Computed values

Calculations on orthorhombic Hf₂TiO₆ (Pbcn, no. 60) with r2SCAN+rVV10 yield a formation energy of -3.68 eV per atom.